DFT results

formula	symmetry	case	theory	result
ZrO2	Pca21	Rh on Zr's site	HSE	distance from the Rh atom to its nearest neighbour, O (charge -5) 2.03 Å; displacement of the Rh atom from the lattice site (charge -5) 1.30 Å
HfZrO4	P21	Rh-on-Zr substitution, ordered phase of the alloy	HSE	distance from the Rh atom to its nearest neighbour, O (charge 0) 1.95 Å; displacement of the Rh atom from the lattice site (charge 0) 0.28 Å; distance from the Rh atom to its nearest neighbour, O (charge -1) 2.00 Å; displacement of the Rh atom from the lattice site (charge -1) 0.37 Å; distance from the Rh atom to its nearest neighbour, O (charge -2) 2.06 Å; displacement of the Rh atom from the lattice site (charge -2) 0.35 Å